Relaxed structures from a DFT study of Cd on Zn's site at the Zn core of the 30° Shockley partial in ZnTe (F-43m)

They can include metastable forms and reference structures, such as a clean host or a free molecule. Learned potentials proposed many of the starting structures, and made any amorphous part.

The defect in the dipole's cell (CdTe288Zn287, charge +2), relaxed in r2SCAN:
576
Lattice="23.1802 -21.2111 1.0321 21.8721 21.2111 -1.1864 0 0 17.2967" pbc="T T T"
Te 11.88 10.118 -0.569
Zn 29.385 11.048 -0.522
Te 29.381 13.674 -0.48
Te 16.926 6.584 -0.394
Zn 19.425 7.471 -0.353
Zn 26.925 7.515 -0.409
Te 19.413 10.122 -0.381
Te 26.903 10.15 -0.427
Zn 14.395 10.976 -0.446
Zn 21.909 11.012 -0.374
Te 14.431 13.638 -0.429
Zn 16.94 14.529 -0.358
Zn 24.422 14.556 -0.375
Zn 24.514 3.973 -0.268
Te 24.45 6.613 -0.349
Te 21.926 13.662 -0.347
Te 24.47 17.204 -0.296
Zn 19.536 18.092 -0.242
Te 27.225 -0.455 -0.064
Zn 22.221 0.437 -0.086
Zn 29.66 0.501 -0.084
Te 17.418 -3.987 0.148
Zn 27.408 -3.107 0.149
Te 15.004 -7.519 0.349
Te 32.588 -3.908 0.262
Zn 12.441 -3.146 0.34
Zn 32.567 -6.604 0.365
Zn 10.003 -6.681 0.584
Te 9.983 -4.063 0.655
Zn 35.131 -3.139 0.688
Te 40.206 -4.023 0.772
Zn 5.092 -3.107 0.835
Te 42.853 -0.46 0.93
Te 5.206 -0.453 0.999
Te 35.372 -0.449 0.967
Zn 40.386 0.452 0.978
Zn 2.746 0.47 1.053
Te 40.564 3.097 1.187
Zn 5.512 3.988 1.299
Zn 35.691 4.105 1.347
Te 35.676 6.713 1.411
Zn 33.171 0.731 1.546
Zn 8.103 7.483 1.482
Te 10.692 2.998 1.578
Te 33.182 3.29 1.602
Zn 30.648 7.58 1.619
Te 30.646 10.198 1.627
Zn 13.177 3.929 1.719
Te 13.156 6.587 1.668
Te 28.188 6.643 1.749
Te 15.66 10.114 1.724
Zn 25.652 11.029 1.743
Zn 28.149 14.561 1.699
Zn 28.221 4.013 1.823
Te 20.696 6.601 1.818
Zn 15.663 7.458 1.757
Zn 23.185 7.491 1.81
Te 23.164 10.135 1.786
Zn 18.162 10.999 1.779
Te 18.188 13.654 1.803
Te 25.659 13.671 1.775
Zn 20.691 14.545 1.823
Te 18.274 3.069 1.867
Te 25.775 3.083 1.904
Zn 20.763 3.956 1.896
Te 20.76 17.198 1.907
Zn 23.26 18.107 1.886
Te 15.982 -0.471 2.077
Te 23.485 -0.455 2.094
Te 30.963 -0.44 2.104
Zn 11.155 0.372 2.062
Zn 18.46 0.43 2.052
Zn 25.953 0.446 2.078
Te 26.163 -18.099 2.292
Zn 21.196 -17.208 2.32
Te 21.158 -3.978 2.263
Te 28.729 -3.969 2.328
Zn 16.156 -3.108 2.303
Zn 23.643 -3.1 2.256
Te 21.256 -14.565 2.393
Te 28.757 -14.571 2.409
Zn 23.76 -13.678 2.378
Te 23.776 -11.029 2.395
Zn 26.281 -10.155 2.416
Zn 18.782 -10.142 2.43
Te 18.745 -7.502 2.402
Te 26.268 -7.498 2.375
Zn 21.236 -6.624 2.355
Zn 28.773 -6.637 2.427
Zn 31.239 -3.119 2.372
Zn 16.308 -13.648 2.481
Te 31.303 -11.06 2.502
Te 16.287 -11.019 2.513
Zn 13.75 -6.666 2.524
Te 13.704 -4.038 2.471
Zn 33.811 -10.185 2.606
Te 33.827 -7.504 2.552
Zn 11.277 -10.167 2.678
Te 11.265 -7.546 2.717
Zn 36.35 -6.676 2.747
Te 36.409 -4.003 2.838
Zn 8.79 -3.118 2.856
Zn 38.946 -3.13 2.923
Te 6.304 -4.012 2.97
Te 8.845 -0.484 3.044
Te 39.107 -0.466 3.118
Zn 44.108 0.454 3.107
Te 1.531 -0.448 3.219
Zn 6.43 0.507 3.16
Zn 36.673 0.503 3.151
Zn 39.36 4.014 3.362
Te 6.779 3.122 3.462
Te 36.854 3.125 3.475
Zn 9.353 3.961 3.638
Zn 34.424 7.573 3.595
Te 9.353 6.612 3.669
Zn 31.885 4.123 3.784
Te 31.922 6.727 3.762
Zn 11.876 7.459 3.809
Te 11.885 10.132 3.757
Zn 29.385 11.055 3.804
Te 29.387 13.682 3.844
Te 14.509 3.065 3.921
Te 16.939 6.595 3.934
Zn 26.923 7.517 3.915
Te 19.419 10.127 3.944
Te 26.904 10.152 3.898
Zn 14.396 10.993 3.873
Te 14.426 13.657 3.881
Zn 24.427 14.56 3.949
Te 29.486 3.119 3.989
Zn 17.005 3.95 4.014
Te 24.447 6.613 3.975
Zn 19.436 7.478 3.975
Zn 21.915 11.015 3.951
Te 21.933 13.664 3.978
Zn 16.939 14.532 3.963
Te 24.483 17.209 4.031
Te 22.036 3.076 4.075
Zn 24.509 3.973 4.055
Zn 19.521 18.091 4.073
Te 19.73 -0.455 4.236
Zn 22.207 0.436 4.231
Zn 29.662 0.5 4.241
Te 12.374 -0.504 4.339
Te 27.228 -0.456 4.259
Zn 14.804 0.451 4.254
Te 24.929 -3.976 4.431
Zn 19.889 -3.097 4.411
Te 22.419 -18.109 4.473
Zn 24.931 -17.21 4.465
Te 25.003 -14.562 4.537
Te 22.497 -7.501 4.52
Zn 24.994 -6.629 4.525
Te 17.412 -3.987 4.472
Zn 27.424 -3.107 4.462
Te 17.523 -14.561 4.628
Zn 20.022 -13.673 4.563
Zn 27.518 -13.691 4.576
Te 20.025 -11.03 4.586
Te 27.54 -11.033 4.585
Zn 22.523 -10.149 4.555
Te 30.058 -7.5 4.606
Zn 17.486 -6.628 4.564
Te 32.582 -3.914 4.588
Zn 12.453 -3.128 4.625
Zn 15.034 -10.154 4.688
Zn 30.056 -10.175 4.66
Te 15.004 -7.524 4.679
Zn 32.566 -6.609 4.69
Te 12.535 -11.018 4.824
Zn 10.016 -6.685 4.899
Te 10.01 -4.063 4.963
Zn 35.123 -3.142 4.976
Te 40.185 -4.02 5.077
Zn 5.105 -3.098 5.154
Te 42.839 -0.462 5.248
Te 35.368 -0.454 5.288
Te 5.263 -0.446 5.336
Zn 10.082 0.383 5.318
Zn 40.373 0.451 5.297
Zn 2.785 0.464 5.398
Te 40.559 3.095 5.509
Zn 5.53 3.983 5.633
Zn 35.693 4.093 5.663
Te 35.677 6.703 5.732
Te 10.582 2.996 5.798
Zn 8.114 7.463 5.844
Zn 33.168 0.727 5.868
Te 33.182 3.285 5.927
Zn 30.65 7.574 5.938
Te 30.647 10.195 5.949
Zn 13.139 3.85 6.027
Te 13.127 6.535 5.989
Te 15.65 10.094 6.039
Zn 28.146 14.558 6.025
Zn 28.221 4.013 6.144
Te 20.701 6.603 6.145
Te 28.188 6.643 6.072
Zn 15.636 7.432 6.078
Zn 23.188 7.492 6.136
Te 23.164 10.136 6.112
Zn 18.153 10.989 6.102
Zn 25.652 11.028 6.068
Te 18.184 13.647 6.122
Te 25.658 13.669 6.1
Zn 20.687 14.54 6.145
Te 18.285 3.071 6.199
Te 25.773 3.082 6.226
Zn 20.771 3.959 6.226
Te 20.755 17.193 6.22
Zn 23.255 18.103 6.205
Te 16.027 -0.47 6.429
Te 23.478 -0.454 6.411
Te 30.961 -0.443 6.429
Zn 18.493 0.435 6.395
Zn 25.947 0.445 6.397
Te 26.177 -18.102 6.62
Zn 21.19 -17.209 6.642
Te 21.156 -3.979 6.581
Te 28.725 -3.969 6.649
Zn 16.152 -3.115 6.63
Zn 23.64 -3.099 6.57
Te 21.252 -14.566 6.716
Te 28.764 -14.577 6.746
Zn 23.756 -13.678 6.699
Te 23.774 -11.028 6.718
Zn 26.278 -10.155 6.737
Te 18.744 -7.503 6.725
Te 26.266 -7.499 6.697
Zn 21.234 -6.625 6.676
Zn 28.771 -6.636 6.747
Zn 31.235 -3.121 6.696
Zn 16.308 -13.652 6.805
Te 31.305 -11.073 6.841
Te 16.287 -11.024 6.837
Zn 18.781 -10.143 6.753
Zn 13.746 -6.646 6.845
Te 13.69 -4.018 6.793
Zn 33.808 -10.184 6.933
Te 33.826 -7.505 6.878
Zn 11.274 -10.157 7.003
Te 11.262 -7.534 7.048
Zn 36.349 -6.676 7.065
Te 36.407 -4.004 7.122
Zn 8.792 -3.153 7.142
Zn 38.945 -3.13 7.24
Te 6.3 -4.017 7.297
Te 8.954 -0.566 7.426
Te 39.106 -0.467 7.445
Zn 44.093 0.456 7.42
Te 1.511 -0.452 7.529
Zn 6.512 0.44 7.541
Zn 36.671 0.499 7.476
Zn 39.359 4.012 7.687
Te 6.782 3.072 7.802
Te 36.853 3.122 7.798
Zn 34.424 7.572 7.912
Zn 9.362 3.822 7.989
Te 9.367 6.52 8.013
Zn 31.884 4.12 8.109
Te 31.921 6.725 8.084
Zn 11.867 7.441 8.129
Te 11.88 10.115 8.078
Zn 29.384 11.048 8.125
Te 14.47 3.036 8.245
Zn 26.924 7.515 8.239
Te 26.903 10.15 8.222
Zn 14.395 10.974 8.187
Te 14.432 13.635 8.187
Te 29.381 13.674 8.169
Te 29.483 3.119 8.312
Zn 16.973 3.931 8.329
Te 16.926 6.584 8.256
Te 24.449 6.612 8.301
Zn 19.425 7.471 8.297
Te 19.412 10.122 8.269
Zn 21.909 11.012 8.275
Te 21.926 13.662 8.303
Zn 16.939 14.528 8.282
Zn 24.421 14.556 8.274
Te 22.042 3.075 8.402
Zn 24.514 3.973 8.38
Te 24.471 17.204 8.354
Zn 19.533 18.091 8.39
Zn 14.691 0.4 8.533
Te 12.242 -0.58 8.586
Te 19.748 -0.458 8.572
Te 27.221 -0.457 8.579
Zn 22.221 0.436 8.562
Zn 29.654 0.501 8.561
Te 24.913 -3.98 8.749
Zn 19.895 -3.101 8.736
Te 22.416 -18.109 8.792
Zn 24.927 -17.209 8.782
Te 22.493 -7.504 8.844
Zn 24.99 -6.633 8.847
Te 17.418 -3.987 8.796
Zn 27.402 -3.109 8.773
Te 24.997 -14.561 8.858
Zn 20.022 -13.675 8.888
Zn 27.508 -13.683 8.896
Te 20.023 -11.032 8.91
Te 27.536 -11.027 8.906
Zn 22.521 -10.152 8.879
Te 30.055 -7.492 8.928
Zn 17.487 -6.628 8.89
Te 32.577 -3.914 8.91
Te 17.522 -14.563 8.953
Zn 15.034 -10.151 9.008
Zn 30.049 -10.162 8.979
Te 15.003 -7.521 8.997
Zn 32.564 -6.609 9.014
Zn 12.441 -3.146 8.989
Te 12.536 -11.02 9.143
Zn 10.002 -6.68 9.233
Te 9.983 -4.063 9.305
Zn 35.125 -3.146 9.265
Te 40.202 -4.023 9.384
Zn 5.092 -3.106 9.485
Te 5.206 -0.453 9.647
Te 35.367 -0.458 9.616
Te 42.848 -0.461 9.574
Zn 40.379 0.449 9.623
Zn 2.745 0.469 9.701
Te 40.562 3.094 9.833
Zn 5.512 3.986 9.947
Zn 35.688 4.102 9.98
Te 35.674 6.71 10.054
Zn 8.102 7.478 10.13
Zn 33.165 0.721 10.191
Te 10.692 2.998 10.226
Te 33.181 3.281 10.253
Te 13.156 6.588 10.317
Zn 30.649 7.577 10.259
Te 30.647 10.195 10.272
Zn 28.148 14.561 10.348
Zn 13.177 3.93 10.368
Te 28.189 6.642 10.396
Zn 15.661 7.464 10.404
Te 15.655 10.121 10.369
Te 23.163 10.135 10.436
Zn 18.158 11.003 10.426
Zn 25.651 11.029 10.392
Te 18.182 13.659 10.449
Te 25.658 13.671 10.425
Te 18.274 3.07 10.516
Zn 20.763 3.956 10.546
Zn 28.222 4.012 10.469
Te 20.696 6.601 10.468
Zn 23.185 7.491 10.46
Zn 20.686 14.548 10.47
Te 20.75 17.2 10.549
Zn 23.253 18.107 10.533
Te 25.775 3.081 10.552
Te 15.982 -0.471 10.726
Te 23.485 -0.456 10.741
Te 30.952 -0.442 10.748
Zn 11.155 0.372 10.711
Zn 18.461 0.431 10.701
Zn 25.952 0.443 10.724
Te 26.163 -18.101 10.94
Te 21.159 -3.979 10.91
Zn 23.644 -3.101 10.9
Zn 21.194 -17.211 10.966
Te 21.253 -14.567 11.041
Zn 23.757 -13.682 11.026
Te 23.771 -11.033 11.042
Te 18.744 -7.503 11.049
Te 26.257 -7.505 11.021
Zn 21.235 -6.625 11.002
Te 28.687 -3.979 10.961
Zn 16.158 -3.108 10.952
Zn 31.181 -3.123 10.986
Te 28.755 -14.574 11.057
Zn 16.306 -13.649 11.127
Zn 26.275 -10.161 11.063
Zn 18.781 -10.143 11.077
Zn 28.761 -6.647 11.071
Te 13.704 -4.038 11.12
Te 31.3 -11.066 11.151
Te 16.286 -11.021 11.16
Te 33.825 -7.512 11.199
Zn 13.75 -6.666 11.172
Zn 11.277 -10.168 11.325
Zn 33.809 -10.191 11.253
Te 11.265 -7.546 11.365
Zn 36.359 -6.708 11.37
Te 36.464 -4.051 11.354
Zn 8.789 -3.118 11.505
Zn 38.969 -3.132 11.546
Te 6.303 -4.012 11.62
Te 8.845 -0.484 11.693
Te 39.104 -0.467 11.767
Zn 6.429 0.507 11.809
Zn 36.683 0.531 11.783
Zn 44.104 0.452 11.752
Te 1.528 -0.449 11.866
Zn 39.367 4.024 12.007
Te 6.778 3.121 12.111
Te 36.86 3.148 12.114
Zn 34.426 7.573 12.24
Zn 9.352 3.961 12.287
Te 9.352 6.612 12.318
Zn 31.88 4.131 12.428
Te 31.921 6.733 12.406
Te 11.884 10.132 12.406
Zn 29.386 11.053 12.449
Zn 11.875 7.459 12.458
Te 26.905 10.151 12.545
Zn 14.394 10.997 12.522
Te 14.421 13.662 12.53
Te 29.388 13.681 12.492
Te 14.509 3.066 12.57
Te 29.485 3.119 12.637
Te 16.936 6.6 12.583
Te 24.449 6.612 12.623
Zn 19.434 7.481 12.623
Zn 26.924 7.516 12.563
Te 19.415 10.131 12.593
Zn 21.912 11.017 12.6
Te 21.928 13.667 12.626
Zn 16.935 14.536 12.612
Zn 24.423 14.561 12.597
Te 22.037 3.075 12.723
Zn 17.004 3.954 12.662
Zn 24.511 3.972 12.703
Te 24.476 17.21 12.679
Zn 19.515 18.09 12.721
Te 19.731 -0.456 12.885
Te 27.226 -0.456 12.908
Zn 22.209 0.435 12.88
Zn 14.805 0.452 12.902
Zn 29.659 0.5 12.889
Te 12.374 -0.504 12.987
Te 22.416 -18.111 13.12
Zn 24.928 -17.213 13.113
Te 17.415 -3.987 13.12
Te 24.921 -3.978 13.08
Zn 19.892 -3.097 13.06
Zn 27.413 -3.107 13.111
Te 24.998 -14.567 13.185
Zn 20.025 -13.67 13.211
Zn 27.513 -13.7 13.224
Te 20.024 -11.028 13.234
Te 27.529 -11.044 13.233
Zn 22.522 -10.149 13.203
Te 22.494 -7.502 13.169
Zn 17.487 -6.628 13.212
Zn 24.991 -6.631 13.173
Te 32.43 -3.969 13.211
Te 17.525 -14.554 13.275
Zn 15.035 -10.153 13.335
Zn 30.043 -10.195 13.308
Te 15.005 -7.523 13.327
Te 30.031 -7.526 13.253
Zn 32.535 -6.649 13.333
Zn 12.454 -3.128 13.274
Te 12.536 -11.018 13.471
Zn 10.017 -6.686 13.548
Te 10.011 -4.063 13.612
Cd 35.096 -3.155 13.629
Te 40.178 -4.015 13.725
Zn 5.1 -3.098 13.803
Te 42.839 -0.462 13.896
Zn 40.375 0.454 13.945
Te 5.261 -0.447 13.984
Te 35.385 -0.331 13.958
Zn 10.083 0.383 13.967
Zn 2.783 0.463 14.046
Te 40.558 3.098 14.157
Zn 5.529 3.982 14.282
Zn 35.695 4.099 14.311
Te 10.582 2.996 14.447
Te 35.679 6.71 14.381
Zn 33.151 0.771 14.534
Zn 8.114 7.462 14.493
Te 33.173 3.324 14.582
Te 13.127 6.536 14.639
Zn 30.65 7.577 14.586
Te 30.648 10.197 14.596
Zn 13.139 3.852 14.676
Te 28.189 6.643 14.72
Zn 15.635 7.438 14.728
Te 15.646 10.103 14.693
Zn 25.652 11.028 14.716
Te 25.657 13.669 14.747
Zn 28.146 14.557 14.672
Te 18.285 3.072 14.846
Zn 28.222 4.013 14.793
Te 20.701 6.604 14.792
Zn 23.189 7.492 14.784
Te 23.164 10.136 14.759
Zn 18.149 10.993 14.751
Te 18.179 13.652 14.773
Zn 20.683 14.543 14.795
Te 25.775 3.081 14.875
Zn 20.771 3.96 14.873
Te 20.746 17.196 14.873
Zn 23.248 18.102 14.855
Zn 18.494 0.435 15.043
Zn 25.949 0.444 15.049
Te 16.027 -0.47 15.077
Te 23.48 -0.455 15.061
Te 30.963 -0.44 15.078
Te 21.158 -3.978 15.232
Zn 23.644 -3.099 15.225
Te 26.176 -18.103 15.269
Zn 21.19 -17.209 15.29
Zn 23.756 -13.678 15.348
Te 26.26 -7.501 15.347
Zn 21.235 -6.624 15.326
Te 28.699 -3.971 15.309
Zn 16.153 -3.115 15.278
Te 21.252 -14.565 15.364
Te 28.763 -14.578 15.394
Te 23.772 -11.029 15.366
Zn 26.275 -10.157 15.386
Zn 18.783 -10.14 15.402
Te 18.745 -7.501 15.374
Zn 28.765 -6.639 15.398
Te 13.691 -4.018 15.441
Zn 31.203 -3.121 15.362
Zn 16.31 -13.648 15.453
Te 31.305 -11.074 15.489
Te 16.289 -11.02 15.485
Te 33.825 -7.501 15.524
Zn 13.747 -6.646 15.493
Zn 33.808 -10.182 15.582
Zn 11.276 -10.158 15.651
Te 11.263 -7.535 15.696
Zn 36.359 -6.697 15.736
Zn 8.791 -3.153 15.79
Te 6.298 -4.018 15.943
Te 36.476 -4.038 15.904
Zn 38.983 -3.127 15.916
Te 8.952 -0.567 16.074
Te 39.115 -0.461 16.098
Zn 36.693 0.536 16.148
Zn 44.093 0.456 16.069
Te 1.511 -0.452 16.178
Zn 6.511 0.44 16.189
Zn 39.368 4.022 16.338
Te 6.782 3.072 16.451
Te 36.86 3.15 16.455
Zn 9.362 3.822 16.637
Zn 34.427 7.573 16.564
Te 9.368 6.521 16.662
Te 31.919 6.74 16.738
Zn 31.876 4.139 16.766
Zn 11.867 7.443 16.778
Te 14.47 3.036 16.893
Te 22.042 3.076 17.049
Te 29.483 3.121 16.963
Zn 16.973 3.931 16.976
Te 12.242 -0.58 17.234
Te 19.748 -0.457 17.22
Zn 14.691 0.4 17.181
Te 22.415 -18.108 17.441
Zn 24.927 -17.208 17.43
Te 24.918 -3.978 17.407
Zn 19.896 -3.1 17.385
Te 24.998 -14.56 17.506
Zn 20.026 -13.67 17.536
Zn 27.508 -13.682 17.544
Zn 22.524 -10.149 17.529
Te 22.495 -7.501 17.494
Zn 17.488 -6.628 17.539
Zn 24.992 -6.63 17.499
Te 17.527 -14.554 17.602
Te 20.025 -11.028 17.559
Te 27.537 -11.026 17.555
Zn 30.05 -10.159 17.626
Te 30.057 -7.488 17.576
Zn 15.035 -10.15 17.658
Te 12.538 -11.018 17.793
